Simulation summary

According to DD-r²SCANH with spin-orbit coupling, Te2S7 (space group C2, No. 5) has a theoretical E_gap of 1.63 eV.